Compound	Symmetry	Case	Theory	Remark	Result
SnCu2STe2	P3m1	-	PBEsol	doubtful	density of states within about 0.2 eV of the Fermi level 0.610 states/eV per atom
Mn4HfTi3	Fmmm	on the lattice of Ti3TaMn4	HSE06	doubtful: the average over energy may be far from the value at the Fermi level itself, and can even change the other way	density of states within about 0.4 eV of the Fermi level 1.038 states/eV per atom